First-principles data

Q: What does PBE+D3(BJ) give for InGaS2 [P63mc, hexagonal] (remark: doubtful)?
A: The relative permittivity ε_r (electronic contribution, averaged over directions) is 6.832.